solid Zn(tmeda)(C4H7)2 (C4H7 has SMILES [CH-]=C(C)C), molecular crystal, SG P21/c, 4 f.u./primitive cell / rev-vdW-DF2 / mean distance between bonded zinc and carbon atoms: 1.970 Å / mean distance between bonded zinc and nitrogen atoms: 2.337 Å / shortest nonbonded C...C distance between molecules: 3.35 Å / shortest nonbonded H...H distance between molecules: 2.28 Å / min. intermol. C-H dist.: 2.86 Å / min. intermol. Zn-C dist.: 4.24 Å
solid Zn2(C5Me5)2, molecular crystal, SG P-1, 2 f.u./primitive cell / rev-vdW-DF2 / mean distance between bonded zinc and carbon atoms: 2.290 Å / mean Zn-Zn bond length: 2.291 Å / min. intermol. C-H dist.: 2.68 Å / shortest nonbonded H...H distance between molecules: 2.17 Å / shortest nonbonded C...C distance between molecules: 3.61 Å / min. intermol. Zn-C dist.: 3.54 Å